DFT results

Compound	Symmetry	Functional	Volume [Å³ per atom]
InGaAsSb	Pmm2	SevenNet-l3i5+D3(BJ) (machine-learned potential)	29